Computed values

decomposition of surface-bound Mo((CH3)3CN) to adsorbed Mo and adsorbed (CH3)3CN on molybdenum (110); rev-vdW-DF2 (remark: this method missed its lab check; a bond is so stretched that an adsorbate may be little more than its pieces; a ligand is bound by another atom than usual; the saddle has no imaginary mode on a rigid slab; the barrier may be far too high, as the path may not begin at the reactant's lowest pose); activation energy (Ea) relative to the adsorbed reactant state: 0.59 eV
InMo6S8 Chevrel phase, after r2SCAN structural relaxation; HSE06 + Boltzmann transport with a constant mean free path (remark: the same calculation in r2SCAN missed its lab check; the mean Hall coefficient's sign depends on the scattering that is assumed); normal Hall coefficient at 295 K (low field along a, negative for n-type conduction): 2.13 ×10⁻¹⁰ m³/C; 295 K low-field ordinary Hall coefficient (B along c, electrons negative, holes positive): 17.3 ×10⁻¹⁰ m³/C; direction-averaged ordinary low-field Hall coefficient RH at 295 K (negative for electrons): 7.20 ×10⁻¹⁰ m³/C
Ta((CH3)3CN)(N(CH3)2)2(NH) adsorbed on N-terminated ε-TaN(10-11); rev-vdW-DF2; maximum C–N bond distance in the adsorbate: 1.49 angstrom
H-covered Ge(001)-2×1, with its top layer of Si, band of the scissor of SiH2 bonded to two Ge (2 modes per cell) at the reacting site before the step H* + H* → H2(g) (with both atoms from the first of two neighbouring top atoms that aren't dimerised (SiH-H and SiH-H); each site atom also has an outer H), 2.6 nm² surface cell; rev-vdW-DF2; intensity-weighted mean harmonic frequency: 878 cm^-1
amorphous Ta2O5 with 4.7 OH per nm², reaction BuSH → SBu* + H* (by S-H scission; BuSH = butanethiol), 1.27 nm² cell, gas at 10 Pa; transition-state theory on ωB97M-V//r2SCAN+rVV10 (remark: r2SCAN+rVV10 missed its lab check on sticking probabilities; one patch of a glass that a learned potential made; the slab has a lower form; with estimated vibrations); log10 of the surface reaction rate constant relative to the adsorbed state, k in s⁻¹, T = 250 °C: 3.8
clean monoclinic HfO2(-111) slab, Cl atom (bonded to Al, and to Hf of the surface) of intact adsorbed AlMe2Cl, surface concentration Γ = 0.76 nm⁻²; HSE06 ΔSCF on r2SCAN+rVV10 geometries (remark: its lab check passed, but had no case like this); Cl 2p3/2 XPS peak position on a binding-energy scale zeroed at the adsorbate-free surface's vacuum level and calibrated with one measured line: 204.29 eV
amorphous In-Ga-Zn oxide (In:Ga:Zn = 2:1:2), Zn atom (bonded to 5 O; to 6 O without the defect; 2.81 Å from the defect) at interstitial H (charge +1; as a hydroxyl; nearest metals In at 2.5 Å, In at 2.7 Å, In at 2.8 Å, Zn at 2.8 Å and In at 2.9 Å); r2SCAN meta-GGA (remark: such values missed their lab check; a learned potential made the glass; includes a lasting rearrangement of the glass); nuclear quadrupole coupling constant C_Q of ⁶⁷Zn: -31.2 MHz; quadrupolar asymmetry parameter ηQ: 0.81
In-Ga-Zn oxide (amorphous, 1:3:6 metal atomic ratio), Zn atom (bonded to 4 O and 1 H; to 4 O without the defect; 1.83 Å from the defect) at an O vacancy holding one H (charge -1; as H on metal; the missing O was bonded to 1 In and 2 Zn; nearest metals Zn at 1.8 Å, In at 2.1 Å, Zn at 2.8 Å, Zn at 2.8 Å and Zn at 3.0 Å); r2SCAN meta-GGA (remark: not checked against measurements; a learned potential made the glass; it may ionize in a larger cell; metals trap two of the electrons, and in HSE06 such forms are almost never as stable as charge +1; without the cell's charged background, about 0.2 eV higher per unit of positive charge; with the core hole its sign may differ); Zn 1s XPS binding energy shift (initial-state approximation) referenced to the mean of all Zn sites in the defect-free film: 0.01 eV; change in the atom's initial-state Zn 1s binding energy on introducing the defect: 0.15 eV